DFT-PBEsol gives Fe5Co4Si3 (Imm2, orthorhombic) a vL (polycrystal) of 7.072 km s⁻¹, a S-wave velocity of the polycrystalline material of 3.785 km s⁻¹ and a Debye temperature from elastic constants of 572.3 K. PET-OMat-S+D3(BJ) (machine-learned potential) predicts that a neutral Ga vacancy (site 2 of 4) in Ga4Al2PAs5 (Pm, monoclinic) (24-atom cell, μi = μi(pure element)) has a formation enthalpy of 3.58 eV. AM05 predicts that Hf3Zr2TiAg6 (Cmm2, orthorhombic) (remark: doubtful: it includes the strain energy of another functional's geometry) has a formation energy of -0.12 eV per atom. r²SCAN+D3(BJ) gives RuNbO4 (P-421m, tetragonal) a mean atomic volume of 11.0 A^3/atom.